{"formula": "Cu₂CrS₄", "sg": "I4̄2m, no. 121", "xc": "r²SCAN+rVV10", "volume [Å³/atom]": 19}
{"formula": "AlB2-type TiB₂", "sg": "P6/mmm, no. 191", "xc": "optB86b-vdW", "lowest optical phonon at the zone centre (negative if imaginary) [cm⁻¹]": 514.0}
{"formula": "Rb2LiIrI6", "sg": "P-3m1", "case": "at 4 GPa", "xc": "HSE06 hybrid DFT", "lattice constant a [Å]": 7.568, "lattice constant c [Å]": 6.412, "density [g/cm³]": 5.909, "mean distance to the nearest neighbour [Å]": 2.884, "shortest distance from Rb to its first shell of neighbours [Å]": 3.739, "longest distance from Rb to its first shell of neighbours [Å]": 3.784}
{"formula": "SrCuSb", "sg": "P6̄m2, no. 187", "case": "fixed SrPtSb cell", "xc": "DFT (PBEsol)", "remark": "doubtful", "resistivity from phonons at 300 K (in the basal plane) [μΩ cm]": 49.72, "resistivity from phonons at 300 K (along c) [μΩ cm]": 80.70, "electron-phonon coupling constant λ": 0.144, "electrons' mean free path at 300 K [nm]": 12.57}
{"formula": "TiVSi₂", "sg": "P2/m, no. 10", "xc": "r2SCAN meta-GGA", "calculated band gap [eV]": 0.0}
{"formula": "In2Se5S", "sg": "P1", "xc": "HSE06+D3(BJ)", "calculated smallest direct gap [eV]": 1.487}
{"formula": "Ca₂InGaN₂", "sg": "P4mm, no. 99", "case": "under 9 GPa pressure", "xc": "PET-OMat-S (machine-learned potential)", "remark": "without LO-TO splitting", "top optical phonon [cm-1]": 709}
{"formula": "LaAlB₂O₆", "sg": "R3̄, no. 148", "xc": "SevenNet-0 (machine-learned potential)", "shear modulus (Hill average) [GPa]": 58.94, "Young's modulus (Hill average) [GPa]": 155.3, "elastic constant C11 [GPa]": 302.2, "elastic constant C12 [GPa]": 110.8, "elastic constant C13 [GPa]": 90.08, "elastic constant C33 [GPa]": 160.2}